Computed values

In experiments on MnMoO4 (C2/m), the refractive index is 2.11 (mean index, strongly birefringent). When MnMoO4 (Cmcm) is calculated with r²SCAN+U shifted to the HSE06 gap, the a-axis refractive index at 589 nm is 2.13, the refractive index along the b axis at 589 nm is 2.17 and the n (E ∥ c, λ = 589 nm) is 2.10.